Simulation summary

With r2SCAN, we obtain for Ge1 O6 Si2 (C222) a formation energy from the elements of -2.6 eV per atom.
Calculations on Ni1 P1 Te3 (C2/m) with PBE (remark: doubtful: it includes the strain energy of another functional's geometry) yield a formation energy from the elements of 0.0 eV per atom.